First-principles data

| Crystal | Symmetry | System | Method | Electronic density of states at the Fermi energy, N(EF) [states/(eV atom)] |
|---|---|---|---|---|
| Rh (elemental rhodium) | Fm-3m | randomly placed Ag atoms on Rh sites, 2.9 per 100 lattice sites | LDA on PBEsol geometries | 1.2 |